Simulation summary

CsPbAlTe3 (space group Cmcm) / r2SCAN+rVV10 / mean Bader charge (Cs): 0.78 e / mean Bader charge (Pb): 0.78 e / mean Bader charge (Al): 1.92 e / mean Bader charge (Te): -1.16 e
PtLa6Sb2 (space group #189) / r2SCAN+rVV10 / mean Bader charge (La): 0.97 e / mean Bader charge (Pt): -2.24 e / mean Bader charge (Sb): -1.80 e
Ir2Sc2O7 (space group #227) / r2SCAN meta-GGA / mean Bader charge (Sc): 2.14 e / mean Bader charge (Ir): 1.82 e / mean Bader charge (O): -1.13 e
Ge14Si15P3 (space group #1) / r2SCAN meta-GGA / mean Bader charge (Ge): -0.11 e / mean Bader charge (Si): 0.34 e / mean Bader charge (P): -1.17 e
Cu4ScY2Ge4 (space group #71) / r2SCAN meta-GGA / mean Bader charge (Y): 1.66 e / mean Bader charge (Sc): 1.57 e / mean Bader charge (Cu): -0.25 e / mean Bader charge (Ge): -0.97 e
NaP4N7 (space group #15) / r2SCAN meta-GGA / mean Bader charge (Na): 0.89 e / mean Bader charge (P): 3.65 e / mean Bader charge (N): -2.22 e
NiTeO4 (space group #10) / r2SCAN+U+rVV10 / mean Bader charge (Ni): 1.35 e / mean Bader charge (Te): 3.29 e / mean Bader charge (O): -1.16 e
Rb3Ag2SrF9 (space group C2/m) / r2SCAN meta-GGA / mean Bader charge (Rb): 0.91 e / mean Bader charge (Ag): 1.23 e / mean Bader charge (Sr): 1.69 e / mean Bader charge (F): -0.77 e
Rh2Sc4Y (space group #11) / r2SCAN meta-GGA / mean Bader charge (Y): 1.42 e / mean Bader charge (Sc): 1.13 e / mean Bader charge (Rh): -2.98 e
PdRb2F6 (space group #186) / r2SCAN meta-GGA / mean Bader charge (Rb): 0.93 e / mean Bader charge (Pd): 1.86 e / mean Bader charge (F): -0.62 e
Cd8Pt4Ca3 (space group #225) / r2SCAN meta-GGA / mean Bader charge (Ca): 1.40 e / mean Bader charge (Pt): -1.31 e / mean Bader charge (Cd): 0.13 e
CoFe7 (space group #47) / r2SCAN meta-GGA / mean Bader charge (Fe): 0.04 e / mean Bader charge (Co): -0.27 e
Y6C3S (space group P21/m) / r2SCAN meta-GGA / mean Bader charge (Y): 1.45 e / mean Bader charge (C): -2.35 e / mean Bader charge (S): -1.64 e
Eu2SiSe4 (space group P21/m) / r2SCAN+rVV10 / mean Bader charge (Eu): 1.48 e / mean Bader charge (Si): 2.25 e / mean Bader charge (Se): -1.30 e
MoZr2 (space group #63) / r2SCAN meta-GGA / mean Bader charge (Zr): 0.72 e / mean Bader charge (Mo): -1.45 e
Mg9Ge5 (space group #148) / r2SCAN meta-GGA / mean Bader charge (Mg): 1.54 e / mean Bader charge (Ge): -2.77 e